Computed values

crystal	space group	system	theory	remark	result
Rh	Fm-3m	vacancy (V(Rh))	DFT (r2SCAN)	this method missed its lab check on diffusion in compounds, but not in pure metals	barrier height for migration 1.90 eV; total diffusion activation energy (formation + migration) 3.70 eV
MoP	P-6m2	Al migration by the vacancy mechanism, on Mo's site, paired with a vacancy of Mo	RPBE on r2SCAN geometries	not checked against measurements; a structure wasn't relaxed in its final electronic state; a saddle isn't fully relaxed; activation energies built on it missed their lab check	E_m in the (001) plane 3.71 eV; upper limit on the migration energy for diffusion in all three dimensions 5.22 eV; highest saddle-point energy for solute jumps, relative to the most stable solute–vacancy pair 0.53 eV